Computed values

Ni(tmeda)(C2H4)Cl adsorbed on Ni(111), tmeda: tetramethylethylenediamine | rev-vdW-DF2 (remark: some starts fell apart, so it may be short-lived) | shortest bond from adsorbate N to surface Ni 2.23 Å